Calculated properties

Compound	Space group	Theory	Result
Ra₂Rb₂O₃	C2/m	vdW-DF2	effective mass of electrons 0.30 m₀
Zr₆TiHf	Cmmm	HSE06 hybrid DFT	volume 22.4 Å^3/atom